Simulation summary

According to DFT (r2SCAN), $\mathrm{V_{Ni}}$ (q = 0) in Y$_2$RuNi [Fm$\bar{3}$m, #225] (32-atom supercell, referenced to the pure elements) has a formation energy of 0.64 eV. According to DFT (LDA), $\mathrm{V_{C}}$ (q = 0) (next to 6 Ti) in ZrTi$_3$C$_2$S$_2$ [P3m1, #156] (32-atom supercell, referenced to the pure elements) (remark: doubtful: it includes the strain energy of another functional's geometry) has a formation energy of 2.85 eV. According to DFT (PBEsol), $\mathrm{Ru_{Pt}}$ (q = 0) (next to 8 Pt and 4 Ru) in Ru$_4$Pt$_3$ [I4/mmm, #139] (supercell of 35 atoms, under ruthenium-rich conditions) has a formation energy of 0.34 eV. At the DFT (r2SCAN) level, $\mathrm{Hf_{Zr}}$ (q = 0) (site 1 of 5) in HfZr$_5$NbN$_7$ [R3m, #160] (42-atom supercell, referenced to the pure elements) shows a formation energy of 0.09 eV. At the DFT (r2SCAN) level, $\mathrm{Ag_{i}}$ (q = 0) in Ba$_2$AgZn$_4$Al$_3$ [P$\bar{4}$m2, #115] (40-atom supercell, referenced to the pure elements) shows a formation energy of 1.02 eV. At the hybrid DFT (HSE06) level, $\mathrm{V_{Se}}$ (q = 0) (site 3 of 3) in Pb$_8$S$_5$Se$_3$ [Pm, #6] (32-atom supercell, referenced to the pure elements) (remark: doubtful: it includes the strain energy of another functional's geometry) shows a formation energy of 2.35 eV. At the SCAN+rVV10 level, $\mathrm{V_{Cl}}$ (q = 0) (2-fold site) in a sheet of LiZnCl$_3$ (40-atom supercell, referenced to the pure elements) (remark: doubtful: it includes the strain energy of another functional's geometry) shows a formation energy of 4.00 eV. At the DFT (PBEsol) level, $\mathrm{Sn_{Si}}$ (q = 0) (site 3 of 4) in SnSi$_7$Ge$_8$ [Amm2, #38] (48-atom supercell, referenced to the pure elements) (remark: doubtful: it relaxed to a cell whose proportions differ from the given one's by over 8%) shows a formation energy of 0.10 eV. According to hybrid DFT (HSE06), $\mathrm{Ta_{Al}}$ (q = 0) (next to 6 Al and 6 Ta) in ZrTa$_3$Al$_2$C$_2$ [P3m1, #156] (32-atom supercell, referenced to the pure elements) (remark: doubtful: it includes the strain energy of another functional's geometry) has a formation energy of 1.16 eV. According to PET-OMat-S (machine-learned potential), $\mathrm{Be_{Zn}}$ (q = 0) in MgBeZn$_2$O$_4$ [I$\bar{4}$2m, #121] (40-atom supercell, referenced to the pure elements) has a formation energy of -2.05 eV. At the DFT (PBEsol) level, a neutral Ni vacancy (site 2 of 2) in Ti6Ni7Al16 [Fm-3m] (29-atom cell, from the pure elements) shows a formation energy of 2.56 eV. According to DFT (LDA), $\mathrm{Pd_{i}}$ (q = 0) in PbPdF$_4$ [I4/mcm, #140] (24-atom supercell, referenced to the pure elements) has a formation energy of 2.40 eV. At the DFT (PBEsol) level, $\mathrm{Ca_{Th}}$ (q = 0) in CaThI$_6$ [R$\bar{3}$, #148] (32-atom supercell, referenced to the pure elements) shows a formation energy of 2.96 eV. At the r²SCAN+D3(BJ) level, $\mathrm{V_{Mg}}$ (q = 0) in CsRbMgSn [Amm2, #38] (32-atom supercell, referenced to the pure elements) shows a formation energy of 1.45 eV. At the r²SCAN+D3(BJ) level, $\mathrm{H_{i}}$ (q = 0) in Zr$_4$C$_2$NO [R$\bar{3}$m, #166] (32-atom supercell, referenced to the pure elements) shows a formation energy of 0.55 eV. According to PBEsol+D3, $\mathrm{Cs_{i}}$ (q = 0) in Cs$_2$BiCl$_5$ [I4mm, #107] (32-atom supercell, referenced to the pure elements) (remark: doubtful: it includes the strain energy of another functional's geometry) has a formation energy of -1.27 eV.